{"formula": "VPd2Cu", "sg": "P4/mmm", "xc": "vdW-DF-C09", "enthalpy of formation [eV atom⁻¹]": -0.19}
{"formula": "M-YTaO4", "case": "at a pressure of 4.5 GPa", "xc": "HSE06", "wavenumber of the lowest-lying optical phonon at the Brillouin zone centre (negative if imaginary) [cm⁻¹]": 122.7}